{"formula": "Y4SbAsSe2", "sg": "P2/m, No. 10", "xc": "DFT-LDA", "density of states within about 0.4 eV of the Fermi energy [states/eV per atom]": 0.370}
{"formula": "HfZr2B6", "sg": "P-31m", "xc": "HSE06 hybrid DFT", "density of states within about 0.4 eV of the Fermi energy [states/eV per atom]": 0.083}
{"formula": "Ti4VAl", "sg": "Amm2", "xc": "r2SCAN meta-GGA", "density of states within about 0.4 eV of the Fermi energy [states/eV per atom]": 1.184, "Voigt–Reuss–Hill shear modulus [GPa]": 42.83, "aggregate Young's modulus Y (VRH) [GPa]": 115.4, "Poisson's ratio (Hill)": 0.347, "speed of sound (longitudinal, polycrystalline) [km s⁻¹]": 6.293, "vt (polycrystal) [km s⁻¹]": 3.048}
{"formula": "Nb3V3C4", "sg": "Amm2", "xc": "HSE06 hybrid DFT", "density of states within about 0.4 eV of the Fermi energy [states/eV per atom]": 0.348, "Voigt–Reuss–Hill shear modulus [GPa]": 153.2, "aggregate Young's modulus Y (VRH) [GPa]": 389.8, "ω_max(Γ) of the simulation cell [cm⁻¹]": 637.5, "E_mix (ref. Nb3C2 and V3C2, both P4/mbm) [meV/atom]": 161.0, "Poisson's ratio (Hill)": 0.272}
{"formula": "Ti4AgIn3", "sg": "Fmmm, No. 69", "xc": "HSE06 hybrid DFT", "density of states within about 0.4 eV of the Fermi energy [states/eV per atom]": 0.698}
{"formula": "Ta2Nb9", "sg": "C2/m, No. 12", "xc": "optB88-vdW", "density of states within about 0.4 eV of the Fermi energy [states/eV per atom]": 1.427}
{"formula": "Cu2Si", "sg": "P-62m, No. 189", "case": "neutral missing Si atom (site 1 of 2), supercell size: 27 atoms", "xc": "r2SCAN meta-GGA", "density of states within about 0.4 eV of the Fermi energy [states/eV per atom]": 0.249}
{"formula": "PdNi7Ge2Si6", "sg": "Pm, No. 6", "case": "neutral missing Ni atom (next to 2 Ni, 2 Pd and 6 Si), supercell size: 32 atoms", "xc": "SG4", "density of states within about 0.4 eV of the Fermi energy [states/eV per atom]": 0.315}